Computed values

According to vdW-DF, In on the Cd site in cubic spinel cadmium chromite (1/4 substitution) (remark: doubtful: it includes the strain energy of another functional's geometry) has a substitution energy E_sub of 0.92 eV.